Calculated properties

K2SrTa2O7 (space group I4/mmm) by DFT-r2SCAN → Sr NQCC (absolute value) 7.85 MHz, highest zero-field quadrupole resonance frequency of the Sr nuclei 1.31 MHz, Ta-site V_zz -19.0 ×10²¹ V/m², EFG asymmetry parameter η at the Ta site 0.00, Ta NQCC (absolute value) 1458 MHz, highest zero-field quadrupole resonance frequency of the Ta nuclei 312 MHz
Pd5Zn2In (space group Pbam) by DFT-r2SCAN → unscreened plasma frequency 4.54 eV, rms Fermi velocity ⟨v_F²⟩^(1/2) 7.10 ×10⁵ m/s, resistivity–mean free path product (ρλ) 18.0 ×10⁻¹⁶ Ω m², smallest intraband plasma frequency 4.21 eV, maximum plasma frequency 5.08 eV, electrical resistivity times electron mean free path (ρ·λ) for transport along the best axis 15.7 ×10⁻¹⁶ Ω m²
La2MnPt4Ga3 (space group P-4m2) by DFT-r2SCAN → average Bader volume of La 21.1 Å³, average Bader volume of Mn 13.0 Å³, average Bader volume of Pt 24.2 Å³, average Bader volume of Ga 14.3 Å³
CrPd6Pt (space group P4/mmm) by DFT-r2SCAN → elastic stiffness C11 300 GPa, elastic stiffness C12 108 GPa, elastic stiffness C13 162 GPa, elastic stiffness C33 226 GPa, elastic stiffness C44 81.8 GPa, elastic stiffness C66 29.0 GPa